We ran GFN1-xTB (tight binding) on titanium mononitride (+0.5% uniaxial strain along [001]) and found that its lowest zone-center optical phonon frequency (negative if imaginary) is 270.3 cm^-1.
When CoCaCr4O8 (F-43m) is calculated with rigid-ion Morse (force field) (remark: not the ground state), the lowest zone-center optical phonon frequency (negative if imaginary) is 155.3 cm^-1.
When 1T-TaSe2 (P-3m1) is calculated with rev-vdW-DF2, the lowest zone-center optical phonon frequency (negative if imaginary) is 146.5 cm^-1.
We ran PBEsol on titanium monosilicide (Cmmm) (+2% uniaxial strain along [010], other dimensions held) and found that its lowest zone-center optical phonon frequency (negative if imaginary) is 128.2 cm^-1.
We ran GFN1-xTB (tight binding) on ordered Si0.5Ge0.25Sn0.25 (R3m) (+1.6% uniaxial strain along [1-100]) and found that its lowest zone-center optical phonon frequency (negative if imaginary) is 41.38 cm^-1.
When ordered Ag3Ga0.5Al0.5F6 (R-3m) is calculated with PET-MAD-S 1.6 (machine-learned potential), the lowest zone-center optical phonon frequency (negative if imaginary) is -132.5 cm^-1.
We ran SevenNet-0 (machine-learned potential) on Au3Sn2Cu2Al2 (P3m1) and found that its lowest zone-center optical phonon frequency (negative if imaginary) is 22.25 cm^-1.
We ran rigid-ion Morse (force field) on SnGe2O6 (C2) and found that its lowest zone-center optical phonon frequency (negative if imaginary) is 76.51 cm^-1.